First-principles data

- Al3AsSb2 [P-4m2, #115]: AM05 (remark: doubtful: it includes the strain energy of another functional's geometry) ΔHf -0.18 eV/atom